crystal & space group & system & method & result \\
\hline
Cr4NiGaS8 & #119 & neutral Ga(Cr), 28-atom simulation cell & r2SCAN meta-GGA & average displacement of first-nearest-neighbor atoms away from the defect site 0.036 Å; maximum host-atom displacement Δr_max 0.077 Å \\
NaTbS2 & #166 & - & r2SCAN meta-GGA & net magnetization 1.5 μ_B/atom \\
SrCa2Te3 & #164 & - & HSE06 hybrid DFT & a 4.585 Å; lattice parameter c 11.23 Å \\
Ni2AuCu8 & C2/m & - & MACE-MPA-0 (machine-learned potential) & formation energy from the elements 0.0 eV/atom \\